Simulation summary

Calculations on TaTiSi (space group I4/mmm) with LDA yield a density of states within about 0.2 eV of the Fermi level of 0.623 states/eV per atom.
Calculations on ErAuCu<sub>4</sub> (space group F-43m) with HSE06 yield a net magnetic moment of 0.58 μB/atom.
With r2SCAN, we obtain for Ti<sub>3</sub>NbIr<sub>2</sub> (space group Cmmm) a density of states within about 0.2 eV of the Fermi level of 0.484 states/eV per atom, a Drude plasma energy (mean over directions) of 4.345 eV and a resistivity times mean free path, ρλ (mean over directions) of 13.64 10⁻¹⁶ Ω m².
With HSE06+D3(BJ), we obtain for Hf<sub>2</sub>TiS<sub>4</sub>Se<sub>2</sub> (space group P3m1) a computed band gap of 0.73 eV.
With PBEsol+DMFT, we obtain for TiAu<sub>2</sub> (space group I4/mmm) (biaxially strained by -2.4% in the (100) plane) a computed band gap of 0.00 eV.
Calculations on BaLaCuS<sub>4</sub> (space group I4mm) with r2SCAN (remark: without LO-TO splitting) yield a highest zone-center phonon frequency of 300 cm-1.
With r2SCAN+SOC, we obtain for TaNb<sub>2</sub>Mn<sub>3</sub> (space group P4/mmm) a density of states within about 0.2 eV of the Fermi level of 0.293 states/eV per atom.
With r2SCAN, we obtain for HfZrBi (space group I4/mmm) a density of states within about 0.2 eV of the Fermi level of 0.709 states/eV per atom.
With HSE06, we obtain for TiIrCo<sub>2</sub> (space group P4/mmm) a density of states within about 0.2 eV of the Fermi level of 0.517 states/eV per atom and a mean Fermi velocity of 4.698 10⁵ m/s.
Calculations on Mn<sub>3</sub>NiAs (space group P-4m2) with HSE06 yield a net magnetic moment of 0.00 μB/atom.
Calculations on HfFe<sub>5</sub> (space group F-43m) (under 2.5 GPa) with r2SCAN (remark: without LO-TO splitting) yield a highest zone-center phonon frequency of 420 cm-1.
Calculations on HfNb<sub>2</sub>C<sub>3</sub> (space group P-3m1) with AM05 yield a density of states within about 0.2 eV of the Fermi level of 0.300 states/eV per atom.
Calculations on Sc<sub>2</sub>CrN<sub>3</sub> (space group C2/m) with LDA yield a largest spin moment on one atom of 2.317 μB.
Calculations on LaPt2Sn (space group R-3m) with vdW-DF2 (remark: doubtful) yield a mean Fermi velocity of 5.704 10⁵ m/s.
Calculations on Ta<sub>2</sub>W<sub>2</sub>Ag (space group I4/mmm) (keeping the Ta<sub>2</sub>W<sub>2</sub>Ru lattice) with LDA yield a computed band gap of 0.00 eV.
With PBEsol, we obtain for Ag<sub>3</sub>BiS<sub>4</sub> (space group I-42m) (keeping the Ag<sub>3</sub>BiSe<sub>4</sub> lattice) a lowest optical phonon at the zone centre (negative if imaginary) of 49.43 cm⁻¹.
Calculations on VCu (space group Pm-3m) (keeping the VRu lattice) with AM05+SOC yield a computed band gap of 0.00 eV.
Calculations on TiIr<sub>2</sub>Ga (space group I4/mmm) with PBEsol yield a computed band gap of 0.00 eV.
With GW (G0W0 from r2SCAN), we obtain for NaRb<sub>2</sub>TlCl<sub>6</sub> (space group R-3) a computed smallest direct gap of 4.641 eV.
Calculations on NbVO5 (space group Pmn21) with PET-MAD-S 1.6 (machine-learned potential) yield a volume of 13.2 Å³/atom.
Calculations on CaNbSbO6 (space group Cm) with WC (remark: doubtful: it includes the strain energy of another functional's geometry) yield a formation energy of -2.37 eV/atom.
With SOGGA, we obtain for LaZnPN (space group R3m) a density of states within about 0.2 eV of the Fermi level of 0.917 states/eV per atom and a mean Fermi velocity of 2.518 10⁵ m/s.
With PBEsol, we obtain for Mg2CdHgZnSe5 (space group Cm) a density of 5.208 g/cm³, a mean distance to the nearest neighbour of 2.533 Å, a lattice constant a of 13.89 Å, a lattice constant b of 4.202 Å, a lattice constant c of 10.30 Å and a β of the conventional cell of 119.3 °.
Calculations on In<sub>4</sub>P<sub>3</sub>Sb (space group Pmm2) with PBEsol yield a formation energy of -0.14 eV/atom.
Calculations on KCuS (space group Pnma) with r2SCAN+SOC yield a volume of 29.4 Å³/atom.
With LDA, we obtain for Cd<sub>2</sub>Zn<sub>2</sub>Se<sub>3</sub>Te (space group R3m) a computed smallest direct gap of 0.343 eV.
With PBEsol, we obtain for Y3PBi2 (space group P-3m1) a density of states within about 0.2 eV of the Fermi level of 0.239 states/eV per atom.
Calculations on ZnAlGaSe<sub>2</sub>STe (space group P1) with HISS yield a bulk modulus of 45 GPa.
Calculations on L12 VPd<sub>3</sub> (uniaxial strain ∥ [111]: +1.5%) with PBEsol (remark: not the ground state; without LO-TO splitting) yield a highest zone-center phonon frequency of 228 cm-1.
Calculations on monoclinic ordered Cs2Te0.5Se0.5S2 (space group #8) with r2SCAN+D3(BJ)-ATM yield a mean electronic relative permittivity of 4.245 and a long-wavelength refractive index (mean over directions) of 2.060.
With rSCAN, we obtain for InCuS<sub>2</sub> (space group P3m1) a computed smallest direct gap of 0.957 eV. As measured, InCuS2 (I-42d) has a band gap of 1.54 eV (direct).
With PBEsol, we obtain for Pd<sub>2</sub>AuAl<sub>3</sub> (space group P4/mmm) (keeping the Pd<sub>2</sub>NiAl<sub>3</sub> lattice) a resistivity times mean free path, ρλ (along c) of 9.844 10⁻¹⁶ Ω m².